RhPdSrO6 [P312] | r2SCAN | electron DOS effective mass: 12 m_e | CB effective density of states at 300 K: 1.1e+21 cm⁻³ | energy offset of the next same-spin conduction band: 0.22 eV | hole effective mass: 1.7 m_e | mdh*: 3.9 m_e | NV (300 K): 1.9e+20 cm⁻³
Cs3GeSe3 [C2/c] | r2SCAN+rVV10 | elastic stiffness C46: 1.5 GPa
ordered YSe0.8S0.2 [I4/mmm] | r2SCAN | Re εr at 633 nm wavelength: -6.1 | imaginary part of the dielectric function at 633 nm: 3.3
SrCaCdBiAs [Cmc21] | r2SCAN shifted to the HSE06 gap + SOC | calculated onset energy in excess of the band gap Eg: 0.39 eV | direct optical absorption onset E_onset at 10 μm⁻¹: 1.90 eV | direct absorption coefficient at 589 nm: 14 per μm | ideal PCE at 0.5 μm absorber thickness (direct transitions only): 10.1 %
Ni4LaCaGe4 [P4/mmm] | r2SCAN | ε2^inter(3 eV): 9.8 | ε2^inter(5 eV): 8.8
Mg2YS3 [P-3m1] | r2SCAN | free-carrier plasma frequency: 3.41 eV | root-mean-square Fermi velocity: 6.28 ×10⁵ m/s | ρ0λ product: 26.9 ×10⁻¹⁶ Ω m² | lowest Drude plasma frequency: 1.20 eV | highest plasma frequency ωp in any direction: 4.09 eV | best-axis ρλ: 18.7 ×10⁻¹⁶ Ω m²
Ra3NBr3 [C2/m] | r2SCAN+rVV10 | electric field gradient (EFG) Vzz at nitrogen nuclei: 1.44 ×10²¹ V/m² | EFG asymmetry (N): 0.17 | modulus of the nitrogen nuclear quadrupole coupling e²Qq/h: 0.713 MHz | frequency of the uppermost N NQR line: 0.565 MHz
Zn3AgPt4La2 [P-4m2] | r2SCAN | reflectance at a wavelength of 450 nm: 45 % | reflectance at a wavelength of 550 nm: 49 % | reflectance at a wavelength of 633 nm: 58 % | reflectance at a wavelength of 650 nm: 58 %